DFT results

Q: What does HSE06 give for RbGd₂CuSe₄ (Cmcm)?
A: The theoretical band gap is 1.7 eV.

Task: estimate the r²SCAN+rVV10 result for Sr₈P₅F (P1).
Answer: bulk modulus 35 GPa